DFT results

the second transition state in the aqueous cleavage of the Zn-O bond of Zn(OH)(H2O)2-OSn(OH)3 (a cluster model of an oxide of In, Ga, Zn or Sn, such as IGZO or ITO) by oxalic acid (3 further explicit waters, etchant at 1 mol/L, a path on which the metal first binds the new group; at this point: Zn-O forms) was studied in ωB97M-V/SMD//B3LYP-D4, where its Zn-O Wiberg bond order (bond to the leaving group) equals 0.13.